crystal & space group & system & functional & remark & result \\
\hline
surface decomposition of SiHI$_2$* to SiHI* + I* on the Si termination of NiSi$_2$(111) & - & - & rev-vdW-DF2 & - & r(Si···I) of the scissile bond in the transition structure 2.64 angstrom; imaginary frequency of the transition state (magnitude, rigid slab) 24 1/cm; net Bader charge on the adsorbate in the activated complex -0.07 e; zero-point energy correction to the forward activation energy -0.02 eV \\
oxygen vacancy, low-density amorphous InGaZnO$_4$, 4.75 g/cc & - & simulation cell of 168 atoms, sample ID 6, Fermi level at the conduction band bottom, energies vs. ½O$_2$ & HISS & a learned potential made the glass; not checked against measurements & E$_{form}$,min + E$_{mig}$ (long-range), charge +2 5.45 eV \\
orthorhombic ScNiGe (scandium nickel germanide) & Pnma, orthorhombic & r2SCAN-optimized geometry with lattice parameters b < a < c & PBEsol + Boltzmann transport with a constant mean free path & the same calculation in r2SCAN missed its lab check; so anisotropic that a polycrystal's value can lie far from the mean & apparent Hall density at T = 295 K based on the magnitude of the average R$_H$ 2.26 ×10²² cm⁻³; Hall mobility μ$_H$ at 295 K per nanometer of mean free path 1.67 cm²/Vs \\
gaseous MoSCl2 & - & name: dichlorosulfidomolybdenum & ωB97M-V without VV10//ωB97X-D3(BJ) & not checked against measurements & orientationally averaged static electronic polarizability 13.6 Å^3 \\